Calculated properties

crystal & symmetry & theory & mean density of states in a window of roughly ±0.2 eV centred on E$_{F}$ [states/eV per atom] & shear modulus (VRH average) [GPa] & Hill Young's modulus E$_{H}$ [GPa] & second-order elastic constant C$_{11}$ [GPa] & second-order elastic constant C$_{12}$ [GPa] & second-order elastic constant C$_{13}$ [GPa] \\
\hline
ruthenium silicide Ru$_{8}$Si & I4/mmm, no. 139 & r2SCAN & 0.885 & 144.9 & 375.1 & 488.1 & 217.1 & 208.4 \\